{"formula": "hydroxylated wurtzite ZnO(0001), with 5.6 bridging OH per nm²", "case": "surface Zn atom (bonded to 3 O, and to O of the adsorbate; 1.2 Å below the adsorbate-free surface's top heavy atom) beside the adsorbed product of the step O-Sn(NMe2)3* + H2O → O-Sn(NMe2)2(OH)* + HNMe2 (earlier: Sn(NMe2)4 binds at O-H and loses NMe2 as HNMe2), coverage 0.92 per nm²", "xc": "r2SCAN ΔSCF on r2SCAN+rVV10 geometries", "remark": "its lab check passed, but had no case like this; the slab has an unscreened polarization field; the slab's own field lowers the top's lines by roughly 0.2 eV against the substrate's; the product may have lower forms", "ΔE_B(Zn 2p3/2) relative to the substrate line [eV]": 0.07, "initial-state part of BE(Zn 2p3/2) − BE(substrate Zn 2p3/2) [eV]": -0.18}
{"formula": "hydroxylated α-cristobalite SiO2(101) (single silanols, 4.9 OH/nm²)", "case": "Zn atom (in C6H18SbSi2Zn; bonded to Sb, and to O of the surface) of the adsorbed product of the step O-ZnCl* + Sb(SiMe3)3 → O-Zn(Sb(SiMe3)2)* + SiMe3Cl (earlier: ZnCl2 binds at O-H and loses Cl as HCl), coverage 0.61 × 10¹⁴ cm⁻²", "xc": "PBEsol ΔSCF on r2SCAN+rVV10 geometries", "remark": "not checked against measurements; the product may have lower forms; less sure, as electrons probably drifted into a level that the hole pulls down", "shift in Zn 2p3/2 core ionisation energy relative to zinc attached to 2 Cl in ZnCl2 gas [eV]": -2.89}
{"formula": "zinc-blende ZnS(110) with one H2S per top-layer Zn, one third dissociated to SH + H", "case": "Zn atom (in C2H5Zn; bonded to C, and to 3 S of the surface) of the adsorbed product of the step S-H* + ZnEt2 → S-ZnEt* + C2H6, coverage 0.82 × 10¹⁴ cm⁻²", "xc": "r2SCAN ΔSCF on r2SCAN+rVV10 geometries", "remark": "its lab check passed, but had no case like this; the surface is metastable, as it has a lower form; the product may have lower forms", "ΔE_B(Zn 2p3/2) relative to the substrate line [eV]": -0.67, "initial-state part of BE(Zn 2p3/2) − BE(substrate Zn 2p3/2) [eV]": -0.96, "Zn 2p3/2 core-level shift from the substrate line (final-state part only) [eV]": 0.29}